First-principles data

With r²SCAN, we obtain for Ac4CuLiO8 [Cmmm, No. 65] an electron density of states mass of 3.1 m_e, an effective density of conduction states at 300 K of 1.3e+20 per cm³, a distance to the next conduction band of 4.23 eV, a hole mass of 1.9 m_e, a hole density of states mass of 4.0 m_e and an effective density of valence states at 300 K of 2e+20 per cm³.

With r²SCAN shifted to the HSE06 gap, we obtain for MgS4ScV [Imma, No. 74] a refractive index at 589 nm (along a) of 2.72, a refractive index at 589 nm (along b) of 2.64 and a refractive index at 589 nm (along c) of 2.85.

Calculations on Mn2FeAlO6 [P1] with r²SCAN+U yield an elastic constant (C44) of 66.0 GPa, an elastic constant (C55) of 93.3 GPa, an elastic constant (C66) of 67.2 GPa, an elastic constant (C14) of 32.8 GPa, an elastic constant (C15) of 8.9 GPa and an elastic constant (C16) of 0.0 GPa.

With HSE06, we obtain for STaTe [P21/m, No. 11] a theoretical band gap with spin-orbit coupling of 0.00 eV.

Calculations on CoPdZr4 [P4/mcc, No. 124] with r²SCAN yield an absorption of a small sphere in water (400 to 700 nm) of 15 μm²/μm³ and an absorption of a small sphere in water (700 to 1350 nm) of 3.8 μm²/μm³.

With r²SCAN, we obtain for PrCdTl [P63/mmc] a unscreened plasma energy of free electrons of 3.42 eV, a lowest plasmon of 10.50 eV, a sunlight absorbed by an opaque piece of 45 %, a daylight through a 10 nm film of 24 %, a width of hyperbolic range of 0.00 eV and a mean interband ε2 from 800 to 2500 nm of 31.

With r²SCAN, we obtain for Ba2GaO5Y [P21/c, No. 14] a hole mass (along b) of 4.7 m_e, a hole mass (at 2° from c) of 5.0 m_e and a hole mass (at 2° from the normal to the bc plane) of 31 m_e.

Calculations on In2La3Pd2RhSn [Amm2, No. 38] with r²SCAN yield a mean Bader basin volume (La) of 22.7 Å³, a mean Bader basin volume (Rh) of 22.6 Å³, a mean Bader basin volume (Pd) of 25.9 Å³, a mean Bader basin volume (In) of 23.6 Å³ and a mean Bader basin volume (Sn) of 25.0 Å³.